DFT results

With DFT-r2SCAN, we obtain for ThCr2Si2-type GdIr2Si2(1 0 0) surface (slab thickness = 8.1 Å) (remark: not the ground state) a magnetic moment of 1.47 μB per atom.

Calculations on barium nickel fluoride (Cmc21, #36) with PBEsol+U yield a magnetic moment of 0.33 μB per atom.

Calculations on Fe3Ta2V (P63/mmc, #194) with PBEsol+SOC yield a magnetic moment of 0.36 μB per atom.

Calculations on Co3Ti(1 0 0) surface (I4/mmm, #139) (slab thickness = 7.1 Å) with TASK (remark: doubtful) yield a magnetic moment of 0.84 μB per atom.

Calculations on EuIn4(1 1 0) surface (C2/m, #12) (slab thickness = 8.8 Å) with DFT-HSE06 yield a magnetic moment of 1.45 μB per atom.

With DFT-PBEsol, we obtain for the (11-20) surface of RhPt2Zn (R-3m) (9.6 Å film) a magnetic moment of 0.00 μB per atom.

Calculations on CaCl6CsMn(1 0 0) surface (C2, #5) (slab thickness = 3.5 Å) with DFT (LDA) yield a magnetic moment of 0.44 μB per atom.

With DFT-PBEsol, we obtain for Ni6Co2CuIn6 (R-3) a magnetic moment of 0.31 μB per atom.

Calculations on the (010) surface of TaNbMnB4 (Imm2) (4.8 Å film) with DFT-r2SCAN yield a magnetic moment of 0.44 μB per atom.

Calculations on Co3Ni2Pt4(1 0 0) surface (C2/m, #12) (slab thickness = 7.8 Å) with HISS yield a magnetic moment of 1.16 μB per atom.

With DFT-HSE06, we obtain for the (001) surface of Fe5Co6Si (Immm) (17.7 Å film) a magnetic moment of 2.17 μB per atom.

With DFT-PBEsol, we obtain for a (001) surface slab of Ga2NY4 (thickness t ≈ 15 Å (ordered-cell indices), Dy substitution at the outermost Y sites) a magnetic moment of 0.66 μB per atom.

With DFT-HSE06, we obtain for Hf3Mn2Pd(1 1 0) surface (P4/mmm, #123) (slab thickness = 6.7 Å) a magnetic moment of 0.75 μB per atom.

With DFT-HSE06, we obtain for MnPt5 (C2/m, #12) (remark: not the ground state) a magnetic moment of 1.04 μB per atom.

With DFT-r2SCAN, we obtain for FeMn3Ni2(1 1 0) surface (P4/mmm, #123) (slab thickness = 8.1 Å) a magnetic moment of 2.62 μB per atom.

With DFT-PBEsol, we obtain for Co3Fe2Ge (P-3m1, #164) a magnetic moment of 1.62 μB per atom.